Simulation summary

| formula | system | functional | remark | result |
|---|---|---|---|---|
| surface step chd* → cyclo[CH<sub>2</sub>CHCHCHCHCH]* + H* on the Ru(0001) surface carrying 2.9 preadsorbed CH<sub>2</sub>CHCH<sub>2</sub> per nm² | 1.02 nm² cell, chd: 1,3-cyclohexadiene | harmonic transition-state theory on rev-vdW-DF2 | this method missed its lab check on clean surfaces' barriers; may be too fast, as any rise to the separated fragments isn't counted | log10 of the forward rate constant in s⁻¹ at 200 °C 11.8; log10 of the forward rate constant in s⁻¹ at 300 °C 12.1; log10 of the forward rate constant in s⁻¹ at 400 °C 12.2 |
| the reaction SiHCl3* → SiHCl2* + Cl* on Co/Si-terminated CoSi(100) precovered with 13.7 Si per nm² | 1.17 nm² cell | harmonic transition-state theory on r²SCAN+rVV10//rev-vdW-DF2 | the same calculation in rev-vdW-DF2 missed its lab check on clean surfaces' barriers; the saddle is mainly another motion than the bond's breaking; the slab's lower magnetic state isn't used | log10 of the forward rate constant in s⁻¹ at 200 °C 5.1; log10 of the forward rate constant in s⁻¹ at 300 °C 6.3; log10 of the forward rate constant in s⁻¹ at 400 °C 7.2; base-10 logarithm of the per-site reverse rate constant in s⁻¹ at 300 °C and unit coverages -2.8; log10 of the reactive uptake coefficient per gas-surface collision at T = 300 °C -6.1 |
| bond-breaking step MoF<sub>5</sub>* → MoF<sub>4</sub>* + F* on aluminum-precovered molybdenum (110), 14.3 Al nm⁻² | simulation cell of 1.12 nm² in the surface plane | harmonic transition-state theory on rev-vdW-DF2 | this method missed its lab check on clean surfaces' barriers; an adsorbed state may be short-lived; it may split as it lands; may be too fast, as any rise to the separated fragments isn't counted | log10 of the forward rate constant in s⁻¹ at 200 °C 12.5; log10 of the forward rate constant in s⁻¹ at 300 °C 12.5; log10 of the forward rate constant in s⁻¹ at 400 °C 12.5 |
| elementary step Si<sub>2</sub>H<sub>6</sub>* + I* → SiH<sub>3</sub>SiH<sub>2</sub>* + HI* on HfSi(210) with Si termination (b < c < a setting) | - | harmonic transition-state theory on rev-vdW-DF2 | this method missed its lab check on barriers; an adsorbate has partly split; the barrier may be too low, as DFT didn't follow the whole path; the barrier may be far too high, as the path may not begin at the reactant's lowest pose | log10 of the forward rate constant in s⁻¹ at 200 °C, per site at unit coverages -4.2; log10 of the forward rate constant in s⁻¹ at 300 °C, per site at unit coverages -1.0; log10 of the forward rate constant in s⁻¹ at 400 °C, per site at unit coverages 1.3; base-10 logarithm of the per-site reverse rate constant in s⁻¹ at 300 °C and unit coverages 7.9 |
| (CH3)2NNH2* → N(CH3)2* + NH2* on CH2CHCH2-precovered Rh(111) (3.0 CH2CHCH2/nm²) | cell cross-section 1.01 nm^2 | harmonic transition-state theory on RPBE//rev-vdW-DF2 | may be too fast, as any rise to the separated fragments isn't counted; the reactant is unbound in this method, so this means little | log10 of the forward rate constant in s⁻¹ at 200 °C 9.3; log10 of the forward rate constant in s⁻¹ at 300 °C 10.1; log10 of the forward rate constant in s⁻¹ at 400 °C 10.7 |
| reaction Ru(dmbd)(CO)2* → Ru(dmbd)(CO)* + CO* on Al/Ru-terminated RuAl(110) | dmbd: 2,3-dimethylbutadiene | harmonic transition-state theory on r²SCAN+rVV10//rev-vdW-DF2 | the same calculation in rev-vdW-DF2 missed its lab check on barriers; the slab's lower magnetic state isn't used | log10 of the forward rate constant in s⁻¹ at 200 °C 10.1; log10 of the forward rate constant in s⁻¹ at 300 °C 10.7; log10 of the forward rate constant in s⁻¹ at 400 °C 11.1; base-10 logarithm of the per-site reverse rate constant in s⁻¹ at 300 °C and unit coverages 7.1 |
| *IrCl(CO)<sub>3</sub> → *Ir(CO)<sub>3</sub> + *Cl on CH<sub>3</sub>*-precovered Ir(111), 5.8 CH<sub>3</sub>* nm⁻² | simulation cell of 1.03 nm² in the surface plane | harmonic transition-state theory on optB88-vdW//rev-vdW-DF2 | the same calculation in rev-vdW-DF2 missed its lab check on clean surfaces' barriers; an adsorbed state may be short-lived; no saddle, as the path falls straight to the products; may be too fast, as any rise to the separated fragments isn't counted | log10 of the forward rate constant in s⁻¹ at 200 °C 11.5; log10 of the forward rate constant in s⁻¹ at 300 °C 11.7; log10 of the forward rate constant in s⁻¹ at 400 °C 11.9 |
| reaction Al(EtCp)* → Al* + (EtCp)* on Al-terminated NiAl(100) | - | harmonic transition-state theory on rev-vdW-DF2 | this method missed its lab check on barriers; an adsorbate's ring lies on the surface, and has nearly left its metal; the barrier may be far too high, as the path may not begin at the reactant's lowest pose | log10 of the forward rate constant in s⁻¹ at 200 °C 8.2; log10 of the forward rate constant in s⁻¹ at 300 °C 9.3; log10 of the forward rate constant in s⁻¹ at 400 °C 10.0 |
| reaction Si<sub>3</sub>H<sub>8</sub>* → SiH<sub>3</sub>SiH<sub>2</sub>SiH<sub>2</sub>* + H* on Ru/Si-terminated CsCl-type RuSi(110) with 3.1 PF<sub>3</sub> per nm² preadsorbed | simulation cell of 0.97 nm² in the surface plane | harmonic transition-state theory on rev-vdW-DF2 | this method missed its lab check on clean surfaces' barriers; an adsorbate has partly split; it may split as it lands | log10 of the forward rate constant in s⁻¹ at 200 °C 13.0; log10 of the forward rate constant in s⁻¹ at 300 °C 12.8; log10 of the forward rate constant in s⁻¹ at 400 °C 12.7 |
| CH<sub>2</sub>(ads) → CH(ads) + H(ads) on Al/Cu-terminated η2-CuAl(001) in the b < c < a axis setting | - | harmonic transition-state theory on r²SCAN+rVV10//rev-vdW-DF2 | the same calculation in rev-vdW-DF2 missed its lab check on barriers | log10 of the forward rate constant in s⁻¹ at 200 °C -0.9; log10 of the forward rate constant in s⁻¹ at 300 °C 1.6; log10 of the forward rate constant in s⁻¹ at 400 °C 3.3; base-10 logarithm of the per-site reverse rate constant in s⁻¹ at 300 °C and unit coverages 3.8 |
| reaction ZrCp2Cl2* + Al(C2H5)3* → Al(C2H5)3Cl* + ZrCp2Cl* on Al-terminated D023-ZrAl3(110) | - | harmonic transition-state theory on rev-vdW-DF2 | this method missed its lab check on barriers | log10 of the forward rate constant in s⁻¹ at 200 °C, per site at unit coverages 6.7; log10 of the forward rate constant in s⁻¹ at 300 °C, per site at unit coverages 7.9; log10 of the forward rate constant in s⁻¹ at 400 °C, per site at unit coverages 8.7; base-10 logarithm of the per-site reverse rate constant in s⁻¹ at 300 °C and unit coverages 6.6 |
| elementary step Si<sub>2</sub>H<sub>6</sub>(ads) + Br(ads) → SiH<sub>3</sub>SiH<sub>2</sub>(ads) + HBr(ads) on Si-terminated NbSi<sub>2</sub>(10-12) at a precoverage of 6.5 Br nm⁻² | simulation cell of 1.53 nm² in the surface plane | harmonic transition-state theory on RPBE//rev-vdW-DF2 | the surface itself rearranges; an adsorbed state may be short-lived; the barrier may be too high, as the path starts above the reactants' lowest state; the layer rearranges into a higher form than its reference, and a lower one may exist | log10 of the forward rate constant in s⁻¹ at 200 °C, per site at unit coverages -15.3; log10 of the forward rate constant in s⁻¹ at 300 °C, per site at unit coverages -10.6; log10 of the forward rate constant in s⁻¹ at 400 °C, per site at unit coverages -7.3 |
| dissociation of AlH(CH<sub>3</sub>)<sub>2</sub>* into Al(CH<sub>3</sub>)<sub>2</sub>* and H* on the Al-terminated θ-CuAl<sub>2</sub>(001) surface precovered with 9.6 Cl atoms/nm² | simulation cell of 1.46 nm² in the surface plane | harmonic transition-state theory on RPBE//rev-vdW-DF2 | the surface itself rearranges; the layer rearranges into a higher form than its reference, and a lower one may exist; the layer has a lower arrangement that the search missed; may include a further rebuilding of the surface | log10 of the forward rate constant in s⁻¹ at 200 °C 9.9; log10 of the forward rate constant in s⁻¹ at 300 °C 10.3; log10 of the forward rate constant in s⁻¹ at 400 °C 10.6 |
| MoBr<sub>4</sub>* + SiH<sub>3</sub>* → MoBr<sub>3</sub>* + SiH<sub>3</sub>Br* on the Si-terminated hexagonal MoSi<sub>2</sub>(10-11) surface | - | harmonic transition-state theory on rev-vdW-DF2 | this method missed its lab check on barriers; the surface itself rearranges; the path's real top is probably higher; only an estimate, as no saddle converged; further bonds break past the saddle | log10 of the forward rate constant in s⁻¹ at 200 °C, per site at unit coverages 4.5; log10 of the forward rate constant in s⁻¹ at 300 °C, per site at unit coverages 6.0; log10 of the forward rate constant in s⁻¹ at 400 °C, per site at unit coverages 7.0; base-10 logarithm of the per-site reverse rate constant in s⁻¹ at 300 °C and unit coverages 9.9 |
| elementary step MoOCl<sub>4</sub>(ads) + H(ads) → MoOCl<sub>3</sub>(ads) + HCl(ads) on Si-terminated Mo<sub>3</sub>Si(110) at a precoverage of 14.8 H nm⁻² | simulation cell of 1.35 nm² in the surface plane | harmonic transition-state theory on optB88-vdW//rev-vdW-DF2 | the same calculation in rev-vdW-DF2 missed its lab check on clean surfaces' barriers; the layer rearranges into a higher form than its reference, and a lower one may exist; it may split as it lands; the barrier may be too high, as the path starts above the reactants' lowest state; the barrier may be too low, as DFT didn't follow the whole path; may be too fast, as any rise to the separated fragments isn't counted | log10 of the forward rate constant in s⁻¹ at 200 °C, per site at unit coverages -6.5; log10 of the forward rate constant in s⁻¹ at 300 °C, per site at unit coverages -2.9; log10 of the forward rate constant in s⁻¹ at 400 °C, per site at unit coverages -0.4 |
| the reaction C2H4* → CH2CH* + H* on Si/Ti-terminated Ti5Si3(0001) | - | harmonic transition-state theory on r²SCAN+rVV10//rev-vdW-DF2 | the same calculation in rev-vdW-DF2 missed its lab check on barriers; run without spin, with rev-vdW-DF2's change with spin added; the program warned about an electronic state | log10 of the forward rate constant in s⁻¹ at 200 °C 6.0; log10 of the forward rate constant in s⁻¹ at 300 °C 7.3; log10 of the forward rate constant in s⁻¹ at 400 °C 8.1; base-10 logarithm of the per-site reverse rate constant in s⁻¹ at 300 °C and unit coverages -3.6; log10 of the reactive uptake coefficient per gas-surface collision at T = 300 °C 0.0 |
| SiHN(CH<sub>3</sub>)<sub>2</sub>* → N(CH<sub>3</sub>)<sub>2</sub>* + SiH* on the Ni/Si-terminated NiSi(010) surface (b < a < c) | - | harmonic transition-state theory on rev-vdW-DF2 | this method missed its lab check on barriers | log10 of the forward rate constant in s⁻¹ at 200 °C 10.5; log10 of the forward rate constant in s⁻¹ at 300 °C 11.0; log10 of the forward rate constant in s⁻¹ at 400 °C 11.4; base-10 logarithm of the per-site reverse rate constant in s⁻¹ at 300 °C and unit coverages 11.7 |
| Al(CH<sub>3</sub>)<sub>2</sub>Cl* decomposition to Al(CH<sub>3</sub>)<sub>2</sub>* + Cl* over Al/Rh-terminated RhAl(110) with 15.8 atoms/nm² of predeposited rhodium | simulation cell of 1.01 nm² in the surface plane | harmonic transition-state theory on r²SCAN+rVV10//rev-vdW-DF2 | the same calculation in rev-vdW-DF2 missed its lab check on clean surfaces' barriers; an adsorbed state may be short-lived; it may split as it lands; may be too fast, as any rise to the separated fragments isn't counted | log10 of the forward rate constant in s⁻¹ at 200 °C 9.5; log10 of the forward rate constant in s⁻¹ at 300 °C 10.0; log10 of the forward rate constant in s⁻¹ at 400 °C 10.3 |
| reaction cyclo[C(CH<sub>3</sub>)N(CH<sub>3</sub>)SiHN(CH<sub>3</sub>)]* → SiHN(C(CH<sub>3</sub>)(NCH<sub>3</sub>))(CH<sub>3</sub>)* on Co(0001) | - | harmonic transition-state theory on rev-vdW-DF2 | this method missed its lab check on barriers; DFT didn't follow the whole path | log10 of the forward rate constant in s⁻¹ at 200 °C 10.5; log10 of the forward rate constant in s⁻¹ at 300 °C 10.9; log10 of the forward rate constant in s⁻¹ at 400 °C 11.2; log10 of the reverse rate coefficient in s⁻¹ at 300 °C 10.0 |
| N(CH<sub>3</sub>)<sub>2</sub> transfer from adsorbed CpHf(N(CH<sub>3</sub>)<sub>2</sub>)2 to the Hf/N-terminated HfN(100) surface to leave adsorbed CpHf(N(CH<sub>3</sub>)<sub>2</sub>) | - | harmonic transition-state theory on rev-vdW-DF2 | this method missed its lab check on barriers | log10 of the forward rate constant in s⁻¹ at 200 °C 4.3; log10 of the forward rate constant in s⁻¹ at 300 °C 6.0; log10 of the forward rate constant in s⁻¹ at 400 °C 7.1; base-10 logarithm of the per-site reverse rate constant in s⁻¹ at 300 °C and unit coverages 3.8 |
| reaction AlH(Me-amd)* → Al(Me-amd)* + H* on Ni(111) | Me-amd: N,N'-dimethylacetamidinate | harmonic transition-state theory on optB88-vdW//rev-vdW-DF2 | the same calculation in rev-vdW-DF2 missed its lab check on barriers; no saddle, as the path falls straight to the products | log10 of the forward rate constant in s⁻¹ at 200 °C 12.0; log10 of the forward rate constant in s⁻¹ at 300 °C 12.4; log10 of the forward rate constant in s⁻¹ at 400 °C 12.7; base-10 logarithm of the per-site reverse rate constant in s⁻¹ at 300 °C and unit coverages 3.9 |
| reaction SiH2Cl2* → SiH2Cl* + Cl* on Si-terminated MnP-type RhSi(011) (axes b < a < c) precovered with 4.4 CH2CHCH2 per nm² | simulation cell of 1.58 nm² in the surface plane | harmonic transition-state theory on RPBE//rev-vdW-DF2 | the barrier may be too high, as the path starts above the reactants' lowest state; the layer rearranges into a higher form than its reference, and a lower one may exist; the reactant is unbound in this method, so this means little | log10 of the forward rate constant in s⁻¹ at 200 °C -28.4; log10 of the forward rate constant in s⁻¹ at 300 °C -21.5; log10 of the forward rate constant in s⁻¹ at 400 °C -16.6 |
| the reaction Ti(N(CH3)2)2Cl2* + SiCl3* → Ti(N(CH3)2)2Cl* + SiCl4* on Si/Ti-terminated C54-TiSi2(131) (axes a < b < c) | - | harmonic transition-state theory on RPBE//rev-vdW-DF2 | close to its periodic image, so may depend on the cell's size; only an estimate, as no saddle converged; further bonds break past the saddle | log10 of the forward rate constant in s⁻¹ at 200 °C, per site at unit coverages 0.6; log10 of the forward rate constant in s⁻¹ at 300 °C, per site at unit coverages 2.9; log10 of the forward rate constant in s⁻¹ at 400 °C, per site at unit coverages 4.6; base-10 logarithm of the per-site reverse rate constant in s⁻¹ at 300 °C and unit coverages 9.8 |
| reaction SiH3N(CH3)2* → N(CH3)2* + SiH3* on Si-terminated PtSi(011) (axes b < a < c) precovered with 6.3 Cl per nm² | simulation cell of 1.58 nm² in the surface plane | harmonic transition-state theory on RPBE//rev-vdW-DF2 | the surface itself rearranges; may be too fast, as any rise to the separated fragments isn't counted; the reactant is unbound in this method, so this means little | log10 of the forward rate constant in s⁻¹ at 200 °C -14.9; log10 of the forward rate constant in s⁻¹ at 300 °C -10.5; log10 of the forward rate constant in s⁻¹ at 400 °C -7.4 |